PW91 run on orthorhombic K₄CuCrS₄ (space group I222) finished: calculated bandgap energy = 0.0 eV